hexagonal ScIrAs (space group P$\bar{6}$2m, No. 189) was studied in PET-MAD-S 1.6 (machine-learned potential), where its lowest q = 0 optical phonon frequency ν$_{opt}$ (minus sign if imaginary) equals 46.43 cm^-1. TiVGe2 (space group Pmm2) was studied in PBE (remark: without LO-TO splitting), where its top zone-centre optical mode equals 332 cm^-1. tetragonal Pb$_3$Zr$_2$O$_7$ (space group I4/mmm, No. 139) was studied in PBEsol, where its formation energy per atom equals -2.26 eV atom⁻¹. monoclinic VMoGe$_4$ (space group P2$_1$/m, No. 11) was studied in PBEsol, where its volume per atom equals 15.2 A^3/atom. cubic AgMgAuSn (space group F$\bar{4}$3m, No. 216) (at 1.5 GPa) was studied in r2SCAN, where its DOS within ~0.2 eV of E$_F$ equals 0.275 states/eV per atom and its mean carrier speed at the Fermi energy equals 9.127 10⁵ m/s. Within PET-MAD-S 1.6 (machine-learned potential), orthorhombic HfTi$_3$Si$_8$ (space group C222, No. 21) (+1% (001) biaxial strain) is found to have a volume per atom of 14.7 A^3/atom. rhombohedral Al$_2$CS (space group R3m, No. 160) (+1% [11$\bar{2}$0] uniaxial strain) was studied in PBE0, where its theoretical lowest direct band-gap energy E$_{dir}$ equals 3.341 eV. Within LDA, tetragonal CrCoAs (space group P4/nmm, No. 129) (ε$_{biax}$ = +4.5% in the (001) plane, all other strains zero) is found to have a total magnetic moment per atom of 0.70 μ_B/atom.